Within PBEsol, with HSE06's band energies, cubic Rb₂Sn₂O₃ [I2₁3] (carriers: holes) is found to have a hole mobility from full matrix elements, along the best axis of 120 cm²/(V s), a weighted hole mobility, the mobility times the density-of-states mass to the power 3/2 of 21 cm²/(V s), a momentum relaxation time of holes of 22 fs, a size of the Seebeck coefficient with 10¹⁸ holes per cm³, by that model of 320 μV/K, an acoustic phonons' share of the holes' resistance, to the nearest 5% of 0.00 % and a holes' density-of-states mass on HSE06's bands of 0.31 mₑ.
Within PBEsol, with HSE06's band energies, 1T-HfSe₂ (carriers: holes) is found to have a hole mobility from full matrix elements, along the best axis of 130 cm²/(V s), a hole mobility in the basal plane, where the crystal is tetragonal, trigonal or hexagonal of 130 cm²/(V s), a hole mobility along c, where the crystal is tetragonal, trigonal or hexagonal of 54 cm²/(V s), a weighted hole mobility, the mobility times the density-of-states mass to the power 3/2 of 35 cm²/(V s), a momentum relaxation time of holes of 22 fs and a size of the Seebeck coefficient with 10¹⁸ holes per cm³, by that model of 400 μV/K.
trigonal TmMgAgAs₂ [P3m1] (carriers: holes) was studied in PBEsol, with HSE06's band energies, where its hole mobility from full matrix elements, along the best axis equals 240 cm²/(V s), its hole mobility in the basal plane, where the crystal is tetragonal, trigonal or hexagonal equals 240 cm²/(V s), its hole mobility along c, where the crystal is tetragonal, trigonal or hexagonal equals 150 cm²/(V s), its weighted hole mobility, the mobility times the density-of-states mass to the power 3/2 equals 93 cm²/(V s), its momentum relaxation time of holes equals 43 fs and its size of the Seebeck coefficient with 10¹⁸ holes per cm³, by that model equals 390 μV/K.
WBSe3 [P-3m1] (carriers: holes) was studied in PBEsol, with HSE06's band energies, where its hole mobility from full matrix elements, along the best axis equals 460 cm²/(V s), its hole mobility in the basal plane equals 460 cm²/(V s), its hole mobility along c, where the crystal is tetragonal, trigonal or hexagonal equals 260 cm²/(V s), its weighted hole mobility, the mobility times the density-of-states mass to the power 3/2 equals 200 cm²/(V s), its momentum relaxation time of holes equals 150 fs and its size of the Seebeck coefficient with 10¹⁸ holes per cm³, by that model equals 370 μV/K.
tetragonal SiP [P4₂/m] (carriers: holes) was studied in PBEsol, with HSE06's band energies, where its hole mobility from full matrix elements, along the best axis equals 53 cm²/(V s), its hole mobility in the basal plane, where the crystal is tetragonal, trigonal or hexagonal equals 53 cm²/(V s), its hole mobility along c, where the crystal is tetragonal, trigonal or hexagonal equals 9 cm²/(V s), its weighted hole mobility, the mobility times the density-of-states mass to the power 3/2 equals 63 cm²/(V s), its momentum relaxation time of holes equals 22 fs and its size of the Seebeck coefficient with 10¹⁸ holes per cm³, by that model equals 460 μV/K.
tetragonal VBO₄ [I-4] (carriers: holes) was studied in PBEsol, with HSE06's band energies, where its hole mobility from full matrix elements, along the best axis equals 7 cm²/(V s), its hole mobility in the basal plane, where the crystal is tetragonal, trigonal or hexagonal equals 7 cm²/(V s), its hole mobility along c, where the crystal is tetragonal, trigonal or hexagonal equals 5 cm²/(V s), its weighted hole mobility, the mobility times the density-of-states mass to the power 3/2 equals 100 cm²/(V s), its momentum relaxation time of holes equals 12 fs and its size of the Seebeck coefficient with 10¹⁸ holes per cm³, by that model equals 680 μV/K.
Within PBEsol, with HSE06's band energies, RuBr2 [P-3m1] (carriers: holes) is found to have a hole mobility from full matrix elements, along the best axis of 36 cm²/(V s), a hole mobility in the basal plane, where the crystal is tetragonal, trigonal or hexagonal of 36 cm²/(V s), a hole mobility along c, where the crystal is tetragonal, trigonal or hexagonal of 26 cm²/(V s), a weighted hole mobility of 520 cm²/(V s), a momentum relaxation time of holes of 28 fs and a size of the Seebeck coefficient with 10¹⁸ holes per cm³, by that model of 650 μV/K.
Within PBEsol, with HSE06's band energies, rhombohedral TlLaSe₂ [R-3m] (carriers: holes) is found to have a hole mobility from full matrix elements, along the best axis of 110 cm²/(V s), a hole mobility in the basal plane, where the crystal is tetragonal, trigonal or hexagonal of 85 cm²/(V s), a hole mobility along c, where the crystal is tetragonal, trigonal or hexagonal of 110 cm²/(V s), a weighted hole mobility, the mobility times the density-of-states mass to the power 3/2 of 17 cm²/(V s), a momentum relaxation time of holes of 18 fs and a size of the Seebeck coefficient with 10¹⁸ holes per cm³, by that model of 340 μV/K.
Within PBEsol, with HSE06's band energies, tetragonal ordered In₀.₂Al₀.₈Sb [I-4] (carriers: holes) is found to have a hole mobility from full matrix elements, along the best axis of 490 cm²/(V s), a hole mobility in the basal plane, where the crystal is tetragonal, trigonal or hexagonal of 490 cm²/(V s), a hole mobility along c, where the crystal is tetragonal, trigonal or hexagonal of 460 cm²/(V s), a weighted hole mobility of 220 cm²/(V s), a momentum relaxation time of holes of 100 fs and a size of the Seebeck coefficient with 10¹⁸ holes per cm³, by that model of 380 μV/K.
delafossite AgAlO2 [R-3m] (carriers: holes) was studied in PBEsol, with HSE06's band energies (remark: not converged), where its hole mobility from full matrix elements, along the best axis equals 28 cm²/(V s), its hole mobility in the basal plane, where the crystal is tetragonal, trigonal or hexagonal equals 28 cm²/(V s), its hole mobility along c, where the crystal is tetragonal, trigonal or hexagonal equals 26 cm²/(V s), its weighted hole mobility, the mobility times the density-of-states mass to the power 3/2 equals 730 cm²/(V s) and its momentum relaxation time of holes equals 20 fs.
Within PBEsol, with HSE06's band energies, hexagonal MoSe₂ [P6₃/mmc] (carriers: holes) is found to have a hole mobility from full matrix elements, along the best axis of 380 cm²/(V s), a hole mobility in the basal plane of 380 cm²/(V s), a hole mobility along c, where the crystal is tetragonal, trigonal or hexagonal of 150 cm²/(V s), a weighted hole mobility, the mobility times the density-of-states mass to the power 3/2 of 220 cm²/(V s), a momentum relaxation time of holes of 140 fs and a size of the Seebeck coefficient with 10¹⁸ holes per cm³, by that model of 420 μV/K.
half-Heusler ZrPdGe (carriers: holes) was studied in PBEsol, with HSE06's band energies, where its hole mobility from full matrix elements, along the best axis equals 180 cm²/(V s), its weighted hole mobility, the mobility times the density-of-states mass to the power 3/2 equals 250 cm²/(V s), its momentum relaxation time of holes equals 76 fs, its size of the Seebeck coefficient with 10¹⁸ holes per cm³, by that model equals 480 μV/K, its acoustic phonons' share of the holes' resistance, to the nearest 5% equals 30 % and its holes' density-of-states mass on HSE06's bands equals 1.28 mₑ.
Within PBEsol, with HSE06's band energies, ZnBeTe2 [I-42d] (carriers: holes) is found to have a hole mobility from full matrix elements, along the best axis of 250 cm²/(V s), a hole mobility in the basal plane, where the crystal is tetragonal, trigonal or hexagonal of 250 cm²/(V s), a hole mobility along c, where the crystal is tetragonal, trigonal or hexagonal of 250 cm²/(V s), a weighted hole mobility, the mobility times the density-of-states mass to the power 3/2 of 130 cm²/(V s), a momentum relaxation time of holes of 60 fs and a size of the Seebeck coefficient with 10¹⁸ holes per cm³, by that model of 400 μV/K.
Within PBEsol, with HSE06's band energies, orthorhombic ZnBe₃Se₄ [Pmm2] (carriers: holes) is found to have a hole mobility from full matrix elements, along the best axis of 220 cm²/(V s), a weighted hole mobility, the mobility times the density-of-states mass to the power 3/2 of 62 cm²/(V s), a momentum relaxation time of holes of 41 fs, a size of the Seebeck coefficient with 10¹⁸ holes per cm³, by that model of 400 μV/K, an acoustic phonons' share of the holes' resistance, to the nearest 5% of 10 % and a holes' density-of-states mass on HSE06's bands of 0.62 mₑ.
Within PBEsol, with HSE06's band energies, orthorhombic CdBe₃Se₄ [Pmn2₁] (carriers: holes) is found to have a hole mobility from full matrix elements, along the best axis of 200 cm²/(V s), a weighted hole mobility, the mobility times the density-of-states mass to the power 3/2 of 56 cm²/(V s), a momentum relaxation time of holes of 39 fs, a size of the Seebeck coefficient with 10¹⁸ holes per cm³, by that model of 390 μV/K, an acoustic phonons' share of the holes' resistance, to the nearest 5% of 5 % and a holes' density-of-states mass on HSE06's bands of 0.60 mₑ.
HgBeTe2 [I-42d] (carriers: holes) was studied in PBEsol, with HSE06's band energies, where its hole mobility from full matrix elements, along the best axis equals 130 cm²/(V s), its hole mobility in the basal plane, where the crystal is tetragonal, trigonal or hexagonal equals 130 cm²/(V s), its hole mobility along c, where the crystal is tetragonal, trigonal or hexagonal equals 130 cm²/(V s), its weighted hole mobility, the mobility times the density-of-states mass to the power 3/2 equals 59 cm²/(V s), its momentum relaxation time of holes equals 35 fs and its size of the Seebeck coefficient with 10¹⁸ holes per cm³, by that model equals 430 μV/K.